Calculated properties

crystal & symmetry & functional & bulk modulus [GPa] \\
\hline
AlSc₄N₄ & #139 & PBEsol & 189 \\